Simulation summary

compound; space group; functional; elastic stiffness constant C44 [GPa]; Poisson's ratio νH in the Hill approximation; longitudinal sound velocity vl (polycrystalline) [km/s]; polycrystalline transverse sound velocity [km/s]; Debye temperature from elastic wave velocities [K]
trigonal Co3AuSn2; #164; MACE-MPA-0 (machine-learned potential); 40.26; 0.361; 4.270; 1.991; 272.1